{"formula": "Ga1 La2 Pt1", "sg": "P21/m", "xc": "r2SCAN+SOC", "density of states within about 0.2 eV of the Fermi energy [states/eV per atom]": 0.800}